Simulation summary

A neutral Hf vacancy defect (site 1 of 3) in trigonal Hf3Pt2S3Se7 (space group #156) (45-atom simulation cell, with respect to the elemental phases) was studied in r2SCAN+D3(BJ), where its defect formation enthalpy ΔH_f equals 7.83 eV.

Within HSE, a neutral Zn vacancy defect (site 1 of 2) in tetragonal TaPd5Zn4 (space group #123) (40-atom simulation cell, with respect to the elemental phases) (remark: doubtful: it includes the strain energy of another functional's geometry) is found to have a defect formation enthalpy ΔH_f of 1.64 eV.

A neutral interstitial H atom in vacancy-ordered double perovskite Rb2ZrCl6 (36-atom simulation cell, with respect to the elemental phases) was studied in mBEEF (remark: doubtful: it includes the strain energy of another functional's geometry), where its defect formation enthalpy ΔH_f equals 2.63 eV.

A neutral Co vacancy defect (next to 9 Co and 3 Ni) in hexagonal Co4Ni3 (space group #176) (28-atom cell, Ni-rich growth conditions) was studied in GGA-PBEsol, where its defect formation enthalpy ΔH_f equals 1.99 eV.

Neutral Nb on the Fe site in cubic NbFeCo4 (space group #216) (24-atom simulation cell, with respect to the elemental phases) was studied in OFR2 (remark: doubtful: it includes the strain energy of another functional's geometry), where its defect formation enthalpy ΔH_f equals -0.06 eV.

Within r2SCAN+SOC, a neutral W vacancy defect (16-fold site) in rhombohedral V9W4 (space group #166) (52-atom cell, V-rich growth conditions) (remark: doubtful: it includes the strain energy of another functional's geometry) is found to have a defect formation enthalpy ΔH_f of 5.83 eV.

A neutral W vacancy defect in a sheet of ordered W0.5Mo0.5STe (36-atom simulation cell, with respect to the elemental phases) was studied in HSE, where its defect formation enthalpy ΔH_f equals 5.10 eV.

A neutral Br vacancy in TaOCl2Br (space group C2/m) (30-atom cell, from the pure elements) was studied in HSE06+D3(BJ) (remark: doubtful: it includes the strain energy of another functional's geometry), where its defect formation enthalpy ΔH_f equals 2.69 eV.

A neutral Al vacancy (site 2 of 5) in InAl7N8 (space group Cm) (32-atom cell, from the pure elements) was studied in GGA-PBEsol (remark: doubtful), where its defect formation enthalpy ΔH_f equals 9.14 eV.

A neutral Fe vacancy defect in tetragonal FeRhNi6 (space group #123) (32-atom simulation cell, with respect to the elemental phases) was studied in GGA-PBEsol, where its defect formation enthalpy ΔH_f equals 1.76 eV.

Within HSE, neutral Cd on the K site (6-fold site) in triclinic K2Cd3SnP4 (space group #1) (30-atom simulation cell, with respect to the elemental phases) (remark: doubtful: it includes the strain energy of another functional's geometry) is found to have a defect formation enthalpy ΔH_f of 2.03 eV.

A neutral Y vacancy defect in hexagonal YPt6B2 (space group #191) (54-atom simulation cell, with respect to the elemental phases) was studied in GGA-PBEsol, where its defect formation enthalpy ΔH_f equals 5.58 eV.

A neutral W vacancy defect in tetragonal ordered W0.125Mo0.875 (space group #123) (32-atom cell, W-rich growth conditions) was studied in GGA-PBEsol (remark: doubtful), where its defect formation enthalpy ΔH_f equals 3.01 eV.

Neutral Bi on the I site in a sheet of ordered BiOBr0.5I0.5 (24-atom simulation cell, with respect to the elemental phases) was studied in GGA-PBEsol (remark: doubtful), where its defect formation enthalpy ΔH_f equals 3.23 eV.

Neutral Rh on the Mg site (site 2 of 2) in rhombohedral SrMg2Rh (space group #160) (32-atom simulation cell, with respect to the elemental phases) was studied in r²SCAN, where its defect formation enthalpy ΔH_f equals 0.33 eV.

Within HSE, a neutral Fe vacancy defect in cubic K2FeO6I (space group #225) (40-atom simulation cell, with respect to the elemental phases) (remark: not the ground state; doubtful: it includes the strain energy of another functional's geometry) is found to have a defect formation enthalpy ΔH_f of 8.71 eV.

Within r2SCAN+rVV10, a neutral Zn vacancy defect (next to 12 Ni and 4 Zn) in trigonal ZrNi8Zn3 (space group #156) (36-atom simulation cell, with respect to the elemental phases) is found to have a defect formation enthalpy ΔH_f of 2.07 eV.

Within GGA-PBEsol, a neutral Co vacancy defect (16-fold site) in cubic ZrCo5 (space group #216) (24-atom cell, Co-rich growth conditions) is found to have a defect formation enthalpy ΔH_f of 1.88 eV.

A neutral S vacancy (next to 5 Sn and 1 Sr) in SrSnS2 (space group Pmn21) (32-atom cell, from the pure elements) was studied in WC (remark: doubtful), where its defect formation enthalpy ΔH_f equals 2.62 eV.

A neutral interstitial H atom in tetragonal HfRuPdGa (space group #119) (32-atom simulation cell, with respect to the elemental phases) was studied in HSE (remark: doubtful: it includes the strain energy of another functional's geometry), where its defect formation enthalpy ΔH_f equals 0.33 eV.

A neutral Cs vacancy defect (site 2 of 3) in tetragonal ordered Cs1.5Rb0.5Te (space group #115) (24-atom simulation cell, with respect to the elemental phases) was studied in AM05 (remark: doubtful: it includes the strain energy of another functional's geometry), where its defect formation enthalpy ΔH_f equals 2.37 eV.

Within HSE, neutral Mg on the Al site (8-fold site) in orthorhombic SrMgInAl2 (space group #44) (25-atom simulation cell, with respect to the elemental phases) (remark: doubtful: it includes the strain energy of another functional's geometry) is found to have a defect formation enthalpy ΔH_f of 0.17 eV.

Within MS1, a neutral Y vacancy in Mg3Y3PtPd2 (space group P31m) (54-atom cell, from the pure elements) (remark: doubtful: it includes the strain energy of another functional's geometry) is found to have a defect formation enthalpy ΔH_f of 2.85 eV.

A neutral Se-on-Bi antisite in NiBiSe (space group P213) (24-atom cell, from the pure elements) was studied in OFR2 (remark: doubtful: it includes the strain energy of another functional's geometry), where its defect formation enthalpy ΔH_f equals 0.31 eV.

A neutral Sb vacancy defect (site 2 of 2) in triclinic ordered InAs0.5Sb0.5 (space group #1) (32-atom simulation cell, with respect to the elemental phases) was studied in WC (remark: doubtful: it includes the strain energy of another functional's geometry), where its defect formation enthalpy ΔH_f equals 2.23 eV.

A neutral interstitial C atom in hexagonal YScB4 (space group #191) (24-atom simulation cell, with respect to the elemental phases) was studied in r2SCAN+rVV10, where its defect formation enthalpy ΔH_f equals 2.29 eV.

Within r²SCAN, a neutral Sr vacancy in Sr2MgRhO6 (space group I4/m) (30-atom cell, from the pure elements) (remark: not the ground state) is found to have a defect formation enthalpy ΔH_f of 9.46 eV.

Within PET-OMat-S (machine-learned potential), a neutral N vacancy defect in tetragonal CdIn2GeN4 (space group #121) (32-atom simulation cell, with respect to the elemental phases) is found to have a defect formation enthalpy ΔH_f of 1.24 eV.

Within GGA-PBEsol, a neutral H interstitial in MgZnGa2Al2O8 (space group Imm2) (28-atom cell, from the pure elements) is found to have a defect formation enthalpy ΔH_f of 2.73 eV.

A neutral Ga vacancy defect in cubic Fe3Ga (space group #223) (32-atom cell, Ga-rich growth conditions) was studied in r²SCAN, where its defect formation enthalpy ΔH_f equals 3.20 eV.

Within r²SCAN, a neutral vanadium vacancy defect in monoclinic Hf2NbVN4 (space group #8) (32-atom simulation cell, with respect to the elemental phases) is found to have a defect formation enthalpy ΔH_f of 0.73 eV.

A neutral Ta interstitial in Ta3RuSe8 (space group Cm) (24-atom cell, from the pure elements) was studied in rVV10 (remark: doubtful: it relaxed to a cell whose proportions differ from the given one's by over 8%), where its defect formation enthalpy ΔH_f equals 0.57 eV.